DFT results

Q: What does r2SCAN give for SrAu$_5$Al (I$\bar{4}$m2)?
A: The unscreened Drude plasma energy is 4.57 eV, the plasmonic FOM (−Re ε/Im ε) at 633 nm is 0.39, the α$_s$ (opaque sample) is 34 %, the VLT (10 nm film) is 25 %, the width of the hyperbolic frequency range is 0.00 eV and the average interband ε₂ between 800 and 2500 nm is 38.

Q: What does r2SCAN+rVV10 give for La$_2$SnN (Cccm)?
A: The unscreened Drude plasma energy is 2.94 eV, the lowest bare plasma energy over all polarisations is 1.76 eV, the lowest plasmon energy is 12.33 eV, the α$_s$ (opaque sample) is 53 %, the VLT (10 nm film) is 45 % and the width of the hyperbolic frequency range is 0.14 eV.

Q: What does r2SCAN give for HfPtAu (P4/mmm)?
A: The unscreened Drude plasma energy is 4.35 eV, the lowest bare plasma energy over all polarisations is 3.49 eV, the lowest plasmon energy is 11.70 eV, the α$_s$ (opaque sample) is 55 %, the VLT (10 nm film) is 35 % and the width of the hyperbolic frequency range is 0.00 eV.

Q: What does r2SCAN give for La2Cu3Au2 (C2/m)?
A: The unscreened Drude plasma energy is 3.74 eV, the lowest bare plasma energy over all polarisations is 3.21 eV, the lowest plasmon energy is 11.01 eV, the plasmonic FOM (−Re ε/Im ε) at 633 nm is 0.66, the α$_s$ (opaque sample) is 38 % and the VLT (10 nm film) is 37 %.